Q: What does HISS give for one N atom replacing one O atom in a-InGaZnO<sub>4</sub> at a reduced density of 5.24 g/cm³ (original O-site coordination: Ga, Zn and In at 1.91, 1.95 and 2.17 Å, respectively) (remark: a learned potential made the glass; not checked against measurements, and a related check on crystals missed; a single hole may be bound too weakly; one site in one model)?
A: The (0/+1) charge transition level below the CBM is 2.38 eV, the (-1/0) charge transition level below the CBM is 1.35 eV, the (0/+1) charge transition level above the VBM is 1.17 eV and the (-1/0) charge transition level above the VBM is 2.20 eV.